Calculated properties

[r²SCAN+SOC] hexagonal YZnSn (space group P6_3/mmc, no. 194), substitutional Pb impurity at the Sn site, 1 in 12 (remark: doubtful: it includes the strain energy of another functional's geometry): substitutional energy = 0.4 eV
[DD-r²SCANH] γ-Ge3N4 (space group Fd-3m), Na substituting for Ge (6-fold site), 1 in 12: calculated maximum bandgap in the neighbourhood of the Fermi energy = 0.699 eV, calculated energy separation between the highest filled and lowest empty states = 0.000 eV, total spin moment per cell = 3 Bohr magnetons, maximum atom-resolved spin moment = 0.413 Bohr magnetons
[TM] tetragonal TiCo2Al5 (space group I4/mmm, no. 139): N(E) within ~0.4 eV of EF = 0.466 states/eV per atom
[DFT-LDA] trigonal In6N4PAs (space group P3m1, no. 156), substitutional O impurity at the N site (site 3 of 4), 1 in 12 (remark: doubtful): total spin moment per cell = 0.000 Bohr magnetons, maximum atom-resolved spin moment = 0.000 Bohr magnetons
[GGA-PBEsol] TlSe-type InGaTe2 (space group I4/mcm, no. 140), substitutional Pb impurity at the In site, 1 in 8: substitutional energy = 0.1 eV
[MS-PBEl] tetragonal SnTe3(101) surface (space group P4/nmm, no. 129), 8.3 Å film: WF = 4.5 eV
[GGA-PBEsol] tetragonal Ta2Co (space group I4/mcm, no. 140), substitutional Cr impurity at the Co site, 1 in 8: substitutional energy = 1.6 eV
[HSE] tetragonal BeCu2I4(101) surface (space group I-42m, no. 121), 10.5 Å film: VBM depth below vacuum = 6.2 eV
[DD-r²SCANH] trigonal Mn2FeC6N6 (space group P-31m, no. 162): calculated maximum bandgap in the neighbourhood of the Fermi energy = 5.271 eV, calculated energy separation between the highest filled and lowest empty states = 5.271 eV, maximum atom-resolved spin moment = 4.537 Bohr magnetons
[r²SCAN+rVV10] cubic Ni6Zn2N (space group Fm-3m, no. 225) (remark: doubtful: it includes the strain energy of another functional's geometry): formation energy = -0.2 eV per atom
[r²SCAN] In3AlP3As (space group R3m): lattice parameter a = 4.135 angstrom, c-axis length = 81.09 angstrom
[HISS] L12 MnNi3 (space group Pm-3m), (311) surface, 6.3 Å film: N(E) within ~0.2 eV of EF = 0.231 states/eV per atom, spin polarization near the Fermi level = 1.19 %, maximum atom-resolved spin moment = 4.319 Bohr magnetons
[r²SCAN] monoclinic Ge4STe3 (space group Cm, no. 8), neutral O interstitial defect, 32-atom cell, from the pure elements: ΔEf = -0.7 eV
[vdW-DF2] MnIn2S2Se2 (space group Cm): N(E) within ~0.4 eV of EF = 0.209 states/eV per atom, maximum atom-resolved spin moment = 3.825 Bohr magnetons
[MS-B86bl] rhombohedral Hf5NbN6 (space group R32, no. 155), neutral Nb on the Hf site (site 2 of 2), 48-atom cell: N(E) within ~0.4 eV of EF = 0.288 states/eV per atom
[rVV10] 2H-VSe2, neutral H interstitial defect, 24-atom cell, V-rich: ΔEf = 0.0 eV
[PET-OMat-S (machine-learned potential)] tetragonal HfPd5Cu2 (space group I4/mmm, no. 139): bulk elastic modulus = 162 GPa
[HSE12s+SOC] monoclinic AgBrCl (space group P2_1/m, no. 11), two-dimensional crystal, 1 layer: calculated Eg = 0.0 eV
[DFT-LDA] cubic HfRhPdSn(110) surface (space group F-43m, no. 216), 6.9 Å film: N(E) within ~0.2 eV of EF = 0.592 states/eV per atom
[mBEEF] hexagonal HfTiN2 (space group P6_3/mmc, no. 194): calculated Eg = 0.0 eV
[PET-OMat-S (machine-learned potential)] ZrTiFe2H2 (space group C2/m): cell volume per atom = 10 Å³ per atom
[r²SCAN] orthorhombic Sr2Ga3 (space group Fdd2, no. 43), substitutional Al impurity at the Ga site (10-fold site), 1 in 18: N(E) within ~0.4 eV of EF = 0.479 states/eV per atom
[PBEsol+SOC] scheelite-type SrMoO4 (space group I41/a), Ti substituting for Mo, 1 in 4: total spin moment per cell = 2 Bohr magnetons, maximum atom-resolved spin moment = 0.522 Bohr magnetons, magnitude of the largest atomic orbital magnetic moment = 0.005 Bohr magnetons
[GGA-PBEsol] MnCoGa (space group I4mm), (110) surface, 8.3 Å film: average nearest-neighbor distance = 2.399 angstrom, extent of the slab's atomic coordinates along the surface normal = 6.737 angstrom, minimum nearest-neighbour distance = 2.310 angstrom
[HSE] elpasolite K2LiAlH6: calculated maximum bandgap in the neighbourhood of the Fermi energy = 3.527 eV, calculated energy separation between the highest filled and lowest empty states = 3.527 eV
[r²SCAN] tetragonal Ga2AlP3 (space group I-4m2, no. 119): cell volume per atom = 20 Å³ per atom
[r²SCAN+D3(BJ)-ATM] monoclinic Sr2ScBiO6(010) surface (space group P2_1/c, no. 14), 11.6 Å film: electron affinity χ = 4.6 eV
[r²SCAN] triclinic InSnSe3 (space group P-1, no. 2), neutral Se on the In site, 30-atom cell: N(E) within ~0.4 eV of EF = 0.215 states/eV per atom
[HSE12s] hexagonal ScPt2Zn3 (space group P6/mmm, no. 191): N(E) within ~0.4 eV of EF = 0.418 states/eV per atom
[DFT-LDA] Sn2Si4C3Ge3 (space group Pm), neutral Ge vacancy (site 2 of 3), 24-atom cell: N(E) within ~0.4 eV of EF = 0.209 states/eV per atom
[DFT-LDA] RuCoAl (space group Cmcm), (001) surface, 4.2 Å film: total magnetic moment per atom = 0.5 μB per atom
[HSE] LiCuAl2Se4 (space group I-42m): calculated Eg = 2.6 eV